At the r2SCAN level, LaAg10Zn2 intermetallic in Fmmm, #69 shows a quadrupole coupling size (Zn) of 5.61 MHz and a highest NQR line (Zn) of 1.68 MHz.
According to r2SCAN+U, LiAc2FeO6 in Fm-3m has a quadrupole coupling size (O) of 5.31 MHz and a highest NQR line (O) of 1.59 MHz.
According to r2SCAN, NiAuGa intermetallic in Cmcm, #63 has a quadrupole coupling size (Ga) of 26.4 MHz and a highest NQR line (Ga) of 15.2 MHz.
At the r2SCAN level, Ag2Cr2VS6 (silver chromium vanadium sulfide) in C2/m, #12 shows a quadrupole coupling size (V) of 6.74 MHz and a highest NQR line (V) of 1.44 MHz.
According to r2SCAN, Fe2CoRuP2 in Pmc21 has a quadrupole coupling size (Ru) of 56.5 MHz and a highest NQR line (Ru) of 16.0 MHz.
At the r2SCAN+U level, CrO4Sb in I-4m2, #119 shows a quadrupole coupling size (Sb) of 201 MHz and a highest NQR line (Sb) of 60.2 MHz.
According to r2SCAN+rVV10, Cs2KScSb2 in Ibam has a quadrupole coupling size (K) of 4.52 MHz, a highest NQR line (K) of 2.30 MHz, a field gradient Vzz (Sc) of -1.93 ×10²¹ V/m², a field gradient's asymmetry (Sc) of 0.03, a quadrupole coupling size (Sc) of 10.3 MHz and a highest NQR line (Sc) of 2.20 MHz.
At the r2SCAN level, AsGe2Sc6Se3 in C2/m, #12 shows a quadrupole coupling size (As) of 3.43 MHz and a highest NQR line (As) of 1.98 MHz.
At the r2SCAN level, Mg3Pd2In intermetallic in P4/mmm, #123 shows a quadrupole coupling size (In) of 17.1 MHz and a highest NQR line (In) of 2.85 MHz.
At the r2SCAN level, SrMgAg2Sn2 in P-3m1 shows a quadrupole coupling size (Mg) of 1.58 MHz, a highest NQR line (Mg) of 0.474 MHz, a field gradient Vzz (Ag) of 3.99 ×10²¹ V/m², a field gradient's asymmetry (Ag) of 0.00, a field gradient Vzz (Sn) of 8.27 ×10²¹ V/m² and a field gradient's asymmetry (Sn) of 0.00.
At the r2SCAN level, Rb2IrNb3O12 (rubidium iridium niobium oxide) in R-3m, #166 shows a quadrupole coupling size (Nb) of 70.8 MHz and a highest NQR line (Nb) of 11.8 MHz.
At the r2SCAN level, LaIr2GaSn intermetallic in P4/nmm, #129 shows a quadrupole coupling size (Ga) of 2.28 MHz, a highest NQR line (Ga) of 1.14 MHz, a field gradient Vzz (Sn) of -6.21 ×10²¹ V/m² and a field gradient's asymmetry (Sn) of 0.00.
At the r2SCAN level, B6BrK3O10 in R3m, #160 shows a quadrupole coupling size (Br) of 19.3 MHz and a highest NQR line (Br) of 9.64 MHz.
At the r2SCAN level, MnFe2NiN in P4/mmm shows a quadrupole coupling size (N) of 0.075 MHz and a highest NQR line (N) of 0.056 MHz.
At the r2SCAN+rVV10 level, GdI2S2Sc in Pmm2, #25 shows a quadrupole coupling size (Sc) of 4.85 MHz and a highest NQR line (Sc) of 1.04 MHz.
At the r2SCAN level, CaAg4Ga2 intermetallic in R-3m, #166 shows a quadrupole coupling size (Ga) of 20.3 MHz and a highest NQR line (Ga) of 10.1 MHz.
According to r2SCAN, Ni3Zn3Ge (nickel zinc germanide) in R-3m, #166 has a quadrupole coupling size (Zn) of 19.7 MHz, a highest NQR line (Zn) of 5.70 MHz, a field gradient Vzz (Ge) of 7.86 ×10²¹ V/m², a field gradient's asymmetry (Ge) of 0.00, a quadrupole coupling size (Ge) of 37.3 MHz and a highest NQR line (Ge) of 6.21 MHz.
At the r2SCAN level, LaPdZn6 intermetallic in P4/mmm, #123 shows a quadrupole coupling size (Pd) of 18.2 MHz and a highest NQR line (Pd) of 5.45 MHz.
At the r2SCAN level, CaCuSb (calcium copper antimonide) in P63/mmc, #194 shows a quadrupole coupling size (Cu) of 38.5 MHz, a highest NQR line (Cu) of 19.3 MHz, a field gradient Vzz (Sb) of -4.97 ×10²¹ V/m², a field gradient's asymmetry (Sb) of 0.00, a quadrupole coupling size (Sb) of 65.2 MHz and a highest NQR line (Sb) of 19.6 MHz.
At the r2SCAN level, LiCaGe2 in Pnma shows a quadrupole coupling size (Ca) of 1.75 MHz and a highest NQR line (Ca) of 0.336 MHz.
According to r2SCAN, MgPd2Au6 intermetallic in P42/mnm, #136 has a quadrupole coupling size (Pd) of 51.9 MHz and a highest NQR line (Pd) of 15.5 MHz.
At the r2SCAN+rVV10 level, CsBBr4 in Cmcm shows a quadrupole coupling size (B) of 0.0078 MHz and a highest NQR line (B) of 0.0043 MHz.
At the r2SCAN level, Cs3CmSb2O6 in P-3m1 shows a quadrupole coupling size (O) of 5.17 MHz and a highest NQR line (O) of 1.55 MHz.
According to r2SCAN, Ag3In2SbSe6 in P-3m1, #164 has a quadrupole coupling size (Sb) of 43.3 MHz and a highest NQR line (Sb) of 13.0 MHz.